Simulation summary

## SeI2O6 in No. 15
r2SCAN+rVV10 results
calculated density: 4.74 g/cm^3
energy above the convex hull of competing phases: 73 meV/atom
atomisation energy per atom: 2.88 eV per atom

## La2I2Br in No. 12
r2SCAN+D4 results
shear modulus of elasticity: 10 GPa
Young's modulus: 26 GPa